vdW-DF3-opt2 predicts that NiCu3Al2 (space group Cmmm) has a DOS near EF (about ±0.2 eV) of 0.369 states/eV per atom.
BLYP predicts that ScTiNi4Al2 (space group P4/mmm) has a DOS near EF (about ±0.2 eV) of 0.707 states/eV per atom.